Computed values

At the DD-PBE0 on HSE06 geometries level, the Zn_Ga-Zn_Ga complex in hexagonal gallium nitride (charge -1, spin 1/2, about Cs symmetry, nucleus: Ga with 4 N at 1.93 to 1.96 Å, 4.91 Å from the atom with the most spin, mean of 2 alike) (remark: the isotropic part lacks core polarization) shows an isotropic hf interaction constant a of ⁶⁹Ga of -12.7 MHz and a dipolar hyperfine coupling T(⁶⁹Ga) (A∥ = A_iso + 2T) of 2.87 MHz.